Ir(111)-(2×2)-O (θ = 1/4, fcc sites), surface Ir atom (bonded to H and 9 Ir, and to P of the adsorbate; 1.1 Å below the adsorbate-free surface's top heavy atom) beside reacted PH3 (split into HP (on Ir and O), OH (with O from the slab, with no bond to the surface) and H (on Ir)), coverage 0.98 per nm² / RPBE ΔSCF on r²SCAN+rVV10 geometries (remark: its lab check passed, but had no case like this; other products may be lower) / core-level Ir 4f7/2 binding energy (from the Fermi level, calibrated to one measured line) 60.80 eV / core-level Ir 4f7/2 binding-energy shift (relative to the substrate's own line) -0.01 eV